Calculated properties

compound & space group & system & theory & remark & result \\
\hline
2H-MoSe2 & P63/mmc & Cd on Mo's site & r2SCAN+rVV10 & the spin is unsure & unpaired electron count at charge +1 1; m_loc(Cd), q = +1, PAW-sphere projection 0.02 μ_B \\
monoclinic hafnium(IV) oxide & P2$_1$/c & technetium substitutional on hafnium, charge -1, spin 1, about C1 symmetry, nucleus: Hf with 7 O at 2.04 to 2.24 Å, 3.15 Å from the atom with the most spin & PBEsol on HSE06 geometries & - & spin-up minus spin-down electron count in the atom's Voronoi cell 0.003 electrons \\
H₂O* dissociation to OH* + H* on C₂H₅/Ru(0001) with 5.9 C₂H₅ species/nm² & - & lateral cell area: 1.02 nm² & rev-vdW-DF2 & - & breaking O-H bond distance at the TS 1.41 Å; modulus of the imaginary harmonic frequency of the transition structure on a rigid slab 1096 cm-1; net charge on the adsorbate at the saddle point (Bader partitioning) -0.36 e; E_ZPE(TS) − E_ZPE(IS) -0.16 eV \\
rhombohedral perovskite LaAlO₃ & - & Zn_Al defect, ground-state configuration in each charge state & HSE06 & rough, as the host's stress is far from linear; the supercell may bias an open shell's anisotropy; not checked against measurements & ∂E^f/∂ε_biax, (001) plane, tensile ε > 0, q = +1, E_F = VBM -206 meV/%; dE_f/dε for uniaxial stress ∥ [100] (ε > 0 in tension, q = +1, E_F = E_VBM, min. over orientations) -68 meV/%; formation energy change per unit tensile strain under [100] uniaxial stress, highest value over orientations, q = +1, E_F at the valence band maximum -18 meV/% \\
amorphous GaZnO_x (Ga/Zn = 1/5) & - & H atom (of a hydroxyl; nearest O at 1.002 and 1.68 Å; its O has Zn at 2.01 Å (which has 4 O), Zn at 2.05 Å (4 O), Zn at 2.16 Å (4 O)) at interstitial H (charge +1; as a hydroxyl; nearest metals Zn at 2.3 Å, Zn at 2.3 Å, Zn at 2.4 Å, Zn at 2.6 Å and Zn at 2.9 Å) & LAK on r2SCAN geometries & such values missed their lab check, which had only other elements; a learned potential made the glass & NQCC C_Q for ²H 0.185 MHz; quadrupolar asymmetry parameter η_Q 0.01 \\
non-crystalline In–Ga–Zn oxide with [In]:[Ga]:[Zn] = 1:1:4 & - & Zn atom (bonded to 4 O; 2.86 Å from the defect) at interstitial H (charge +1; as a hydroxyl; nearest metals Zn at 2.3 Å, Ga at 2.6 Å, Ga at 2.7 Å, In at 2.9 Å and Zn at 2.9 Å) & r2SCAN & such values missed their lab check; a learned potential made the glass & electric quadrupole interaction constant C_Q(⁶⁷Zn) -16.5 MHz; quadrupolar asymmetry parameter η_Q 0.74 \\
c-Si & - & (B_Si–Te_Si) defect complex, net magnetization 0 μB (q = +1), 1 μB (q = 0) & HISS & depends on the cell's size; such values missed their lab check & vertical luminescence energy for conduction-band electron capture, initial defect charge +1 0.06 eV; vertical photoionization energy for electron emission from charge state 0 0.10 eV; vertical photoluminescence energy for hole capture at charge 0 1.32 eV; vertical photoionization energy for hole emission from charge state +1 1.36 eV \\
the first intermediate in the aqueous cleavage of the Si-O bond of Si(OH)F2-OSiH3 (a cluster model of SiO2) by H3PO4 & - & 4 further explicit waters, etchant at 1 mol/L, associative path; at this point: adduct & ωB97M-V/SMD//B3LYP-D4 & - & WBI of the Si–O bond to the leaving group 0.70; q_IAO(central Si) 1.97 e; IAO atomic charge on the departing O atom -1.02 e \\
Al₃Sc & Pm-3m, #221 & free-standing 3.07 nm thick (111) film, slab of 13 atomic layers, ordered F adlayer (3.5 atoms/nm²) on the top surface & r2SCAN & - & F height above the topmost atom of the film 1.26 Å; shortest F–Al adsorbate–substrate distance 1.80 Å; shortest F–Sc adsorbate–substrate distance 2.13 Å \\
α-Al₂O₃ & R-3c, #167 & (F_O–V_O) defect complex, net magnetization 1 μB (q = 0), 0 μB (q = -1) & r2SCAN & such values missed their lab check & Franck–Condon shift d_FC in charge state 0, from the geometry of charge state -1 1.32 eV; Huang-Rhys parameter for charge state 0, from the relaxed geometry of charge state -1 20; effective phonon energy ħΩ in charge state 0, along the 0/-1 configuration coordinate 58 meV; Franck–Condon shift d_FC in charge state -1, from the geometry of charge state 0 1.28 eV; Huang-Rhys parameter for charge state -1, from the relaxed geometry of charge state 0 19; effective phonon energy ħΩ in charge state -1, along the 0/-1 configuration coordinate 59 meV \\
amorphous InGaZnO₄ & - & In atom (neighbours O at 2.10, 2.10, 2.16, 2.17, 2.21 and 2.45 Å; nearest metal Ga at 3.06 Å; 5.3 Å from the defect) at an O vacancy with one H 4.1 Å away (charge 0; as H on metal; the missing O was bonded to 2 In, 1 Ga and 1 Zn; the metals nearest to the vacant site are In at 1.9 Å, In at 2.1 Å, Zn at 2.2 Å, Ga at 3.3 Å and Ga at 3.4 Å) & HSE06 on r2SCAN geometries & not checked against measurements; a learned potential made the glass; it may ionize in a larger cell; this method's Ga and In couplings were 30 to 70% too small in two measured radicals; the isotropic part lacks core polarization; this form is never the stable one in HSE06 & ¹¹⁵In isotropic hyperfine coupling constant 110 MHz; A_min(¹¹⁵In) (hyperfine principal value of smallest magnitude) 108 MHz; middle eigenvalue of the In-115 hyperfine matrix (ordered by magnitude) 108 MHz; largest-magnitude principal value of the ¹¹⁵In hyperfine tensor 113 MHz \\
gas-phase ligand exchange Sc(Me-amd)Cp2 + Si2H6 → ScHCp2 + CH3NC(CH3)N(CH3)SiH2SiH3 & - & Me-amd: N,N'-dimethylacetamidinate & transition-state theory with Eckart tunneling on PW6B95-D3(BJ)//ωB97X-D3(BJ) & not checked against measurements & log10 rate constant (cm3 molecule-1 s-1, 100 °C, high-P limit) -29.1; log10 rate constant (cm3 molecule-1 s-1, 200 °C, high-P limit) -24.7; log10 rate constant (cm3 molecule-1 s-1, 300 °C, high-P limit) -22.1; log10 rate constant (cm3 molecule-1 s-1, 400 °C, high-P limit) -21.0 \\
non-crystalline In–Ga–Zn oxide with [In]:[Ga]:[Zn] = 1:1:2 & - & O atom (bonded to 1 In and 2 Zn; 3.18 Å from the defect) at an O vacancy (charge +2; the missing O was bonded to 1 In and 2 Ga; nearest metals Ga at 1.8 Å, In at 2.4 Å, Ga at 2.7 Å, Ga at 3.2 Å and In at 3.6 Å) & r2SCAN & not checked against measurements; a learned potential made the glass; without the cell's charged background, about 0.2 eV higher per unit of positive charge; with the core hole its sign may differ & initial-state contribution to the O 1s binding energy shift from the average over O atoms in the defect-free film -0.50 eV; initial-state O 1s core-level binding energy shift relative to the same atom in the defect-free structure 0.06 eV \\
non-crystalline In–Ga–Zn oxide with [In]:[Ga]:[Zn] = 1:3:6 & - & O atom (bonded to 4 Zn at 1.93 to 2.07 Å), defect-free, melt-quenched sample 8 & r2SCAN & such values missed their lab check; a learned potential made the glass & C_Q (e²qQ/h) of ¹⁷O 1.01 MHz; quadrupolar asymmetry parameter η_Q 0.56 \\
interstitial O near the interface of amorphous Hf0.5Zr0.5O2 on amorphous SiO2 & - & 5.8 Å into the amorphous Hf0.5Zr0.5O2 from interface 2, bonded to 2 O at charge +2, bonded to 1 Hf + 2 Zr at charge -2 & HSE06 & one site in one model; its depth differs with its charge; this method missed its lab check & ε(+2/0) − E_VBM, a-Hf₀.₅Zr₀.₅O₂ 1.18 eV; thermodynamic transition level (+2/0), energy below the conduction band minimum of amorphous Hf₀.₅Zr₀.₅O₂ 4.13 eV; ε(+2/0) − E_VBM, a-SiO₂ 1.76 eV; thermodynamic transition level (+2/0), energy below the conduction band minimum of amorphous SiO₂ 5.71 eV \\
monoclinic ZrO₂ & P2₁/c, #14 & (Hf_Zr–Nb_Zr) defect complex, charge +1, atom: Hf with 7 O at 2.05 to 2.24 Å, part of the defect & r2SCAN & - & Hf Bader charge q (ground state) 2.65 e \\
SiO₂ on strained Si₀.₅Ge₀.₅(001), lattice-matched in-plane to Si & - & Si dangling bond (backed by two Si and one Ge, a centre of the Pb family) near the interface, 0.9 Å into the Si0.5Ge0.5 from interface 1, total charge 0, reaction: Si• + HCl → Si-Cl + H & HSE06 & one path at one site in one model; not checked against measurements & reaction energy ΔE_r with non-interacting reactants and non-interacting products 0.75 eV \\
H interstitial in the interfacial region of amorphous Al₂O₃ on the (-201) surface of β-Ga₂O₃ & - & depth of 4.7 Å in amorphous Al₂O₃ from interface 1, 1 O neighbor(s) in charge state +1, 2 Al neighbor(s) in charge state -1 & HSE06 & one site in one model; this method missed its lab check & isotropic hyperfine coupling constant A_iso of the 1H nucleus with the most spin density, charge state 0 1305.4 MHz \\
short-circuited HfN(111)/HfO₂(001)/HfN(111) capacitor with a polar Pca2_1 film and N-terminated electrodes & - & 8-cation-layer film, NaCl-type HfN coherently strained to it, single domain, atomically abrupt interfaces, cubic fluorite as the polarization reference & r2SCAN+rVV10 & this method missed its lab check; the electrode is strained by up to 5.8%; an electrode reconstructed; includes any change in the interface's bonding & Δφ_Bn on switching P from pointing toward the electrode to pointing away from it -0.29 eV; effective charge-screening length l_eff -0.021 Å \\
amorphous In-Ga-Zn oxide (In:Ga:Zn = 1:3:2) & - & O atom (bonded to 3 Ga; 3.48 Å from the defect) at an O vacancy holding two H (charge 0; as two H on metals; the missing O was bonded to 1 Ga and 3 Zn; nearest metals Zn at 1.7 Å, Zn at 2.0 Å, Ga at 2.3 Å, Zn at 2.9 Å and Ga at 3.2 Å) & LAK on r2SCAN geometries & such values missed their lab check; a learned potential made the glass & C_Q (e²qQ/h) of ¹⁷O 5.39 MHz \\
4H-SiC & P63mc & S on C's site next to Ti on Si's site, 4H polytype, charge +2, on the C site with 4 Si at 1.89 Å and the Si site with 4 C at 1.88 to 1.89 Å, atom: S with 3 Si at 2.19 Å and 1 Ti at 2.46 Å, part of the defect & r2SCAN & - & S Bader charge q (ground state) -1.48 e \\
O vacancy near the interface of amorphous Al₂O₃ on the (001) surface of bixbyite In₂O₃ & - & z = 1.1 Å into a-Al₂O₃ (z = 0 at interface 2), bonding neighbors: 3 Al, 1 In & HISS & one site in one model; a nearby site is lower; a lower state of another sort isn't counted; not converged with the cell's size; a charge may be bound only by the small cell; a lower structure may be missing; the same calculation in HSE06 missed its lab check & Hubbard U of the defect level, U_eff, with q = +1 as the middle charge state -1.21 eV \\
low quartz (SiO₂) & - & (Zr_Si–Kᵢ) defect complex, charge 0, spin 1/2, about C1 symmetry, nucleus: O with 1 Si at 1.58 Å, 1 Zr at 2.02 Å and 1 K at 2.58 Å, 2.02 Å from the atom with the most spin & HSE06 & this charge is never the stable one & spin-up minus spin-down p occupation in the atom's PAW sphere 0.004 electrons \\
rutile (TiO₂) & - & Pt_Ti defect, charge +2, spin 1, about C1 symmetry, nucleus: Pt with 6 O at 1.91 to 1.97 Å, part of the defect, 1.91 Å from the atom with the most spin & HSE06 & transition-metal guests' couplings missed their lab check; much of the isotropic part may be the PAW potential's error; the orbital term is left out, and may be large & ¹⁹⁵Pt principal hyperfine coupling constant (smallest in magnitude) -362 MHz; ¹⁹⁵Pt hyperfine A-tensor eigenvalue of intermediate magnitude -538 MHz; largest-magnitude principal ¹⁹⁵Pt HFCC -547 MHz; core-polarization contribution to the isotropic ¹⁹⁵Pt hyperfine coupling -501 MHz \\
CdI₂-type ZnCl₂ on HfS₂ in antiparallel AbC BaC stacking & - & stacking notation starts at the bottom, capitals mark anions, common in-plane lattice imposed on the layers & r2SCAN+rVV10 & not checked against measurements & E_tot − E_tot(AbC AcB stacking) 7.43 meV per unit cell; vdW gap d_vdW (atomic plane to atomic plane) 3.130 Å; electrostatic potential of the top vacuum region relative to the bottom one 51.9 mV; interlayer shear mode (SM) frequency for rigid layers 14.3 cm-1; layer-breathing mode (LBM) frequency for rigid layers 33.4 cm-1; interlayer charge transfer (electrons moved from the lower to the upper layer) -1.29 ×10¹² cm⁻² \\
CH₂NH* → CH₂N* + H* on θ-CuAl₂(101) (Al/Cu-terminated) & - & - & harmonic transition-state theory on rev-vdW-DF2 & this method missed its lab check on barriers & log10 of the rate constant of the forward reaction in s⁻¹ at 200 °C 2.2; log10 of the rate constant of the forward reaction in s⁻¹ at 300 °C 4.1; log10 of the rate constant of the forward reaction in s⁻¹ at 400 °C 5.5; log10 of the reverse rate constant in s⁻¹ at 300 °C, per site at unit coverages 3.3; base-10 logarithm of the reactive sticking coefficient at 300 °C -0.2 \\
AlN(10-10) slab with a single H adsorbed on every top-layer N and a single OH on every top-layer Al & - & band of the symmetric N-C stretch of CH3 bonded to N (mixed with the rock of CH3 bonded to N; 3 modes per cell) at the reacting site after the step O-H* + Hf(NMe2)4 → O-Hf(NMe2)3* + HNMe2, A_cell = 0.9 nm² & rev-vdW-DF2 & the product may have lower forms & d_avg of the bonds involved in the stretching mode 1.452 Å \\
Al(CH2CHCH2)I2 adsorbed on Al-terminated Ni2Al3(10-11) & - & - & rev-vdW-DF2 & this method missed its lab check on binding energies & harmonic free energy of adsorption at 10 Pa and 200 °C -1.79 eV; harmonic free energy of adsorption at 10 Pa and 300 °C -1.47 eV; harmonic free energy of adsorption at 10 Pa and 400 °C -1.15 eV \\
α-GaN & - & F_N defect, charge 0, C1 symmetry, atom: the defect's F, with 3 Ga as neighbours & r2SCAN & - & largest eigenvalue of the on-site force-constant matrix (all other atoms held fixed) 12.8 eV/Å²; on-site force constant along the intermediate principal axis (all other atoms fixed) 7.35 eV/Å²; smallest eigenvalue of the on-site force-constant matrix with all other atoms held fixed 2.55 eV/Å² \\
CCCHO* dissociation into HCO* and C2* on Ir(100) & - & - & rev-vdW-DF2 & - & d(C–C) at the saddle point for the bond being cleaved 2.14 Å; modulus of the imaginary harmonic frequency of the transition structure on a rigid slab 236 cm-1; net charge on the adsorbate at the saddle point (Bader partitioning) -0.83 e; E_ZPE(TS) − E_ZPE(IS) -0.05 eV \\
A-La₂O₃ & - & (Sr_La–V_O) defect complex, charge 0, spin 1/2, on the O site with 6 La at a mean 2.73 Å, about Cs symmetry, nucleus: La with 7 O at 2.36 to 2.72 Å, 6.18 Å from the atom with the most spin & DD-PBE0 on HSE06 geometries & the isotropic part lacks core polarization & A_iso(¹³⁹La) 11.7 MHz; anisotropic ¹³⁹La hyperfine coupling constant b (A∥ = a + 2b) 0.20 MHz \\
non-crystalline In–Ga–Zn oxide with [In]:[Ga]:[Zn] = 2:1:3 & - & In atom (bonded to 5 O; to 6 O without the defect; 2.62 Å from the defect) at an O vacancy (charge +2; the missing O was bonded to 1 In, 1 Ga and 2 Zn; nearest metals Zn at 2.2 Å, Ga at 2.3 Å, Zn at 2.4 Å, In at 2.6 Å and Zn at 3.4 Å) & r2SCAN & not checked against measurements; a learned potential made the glass; without the cell's charged background, about 0.2 eV higher per unit of positive charge; with the core hole its sign may differ & initial-state contribution to the In 1s binding energy shift from the average over In atoms in the defect-free film 0.40 eV; initial-state In 1s core-level binding energy shift relative to the same atom in the defect-free structure 0.27 eV \\